Calculated properties

Q: What does r2SCAN+U give for Rb2NiPdF6 (Fm-3m)?
A: The volume is 14.7 Å³ per atom.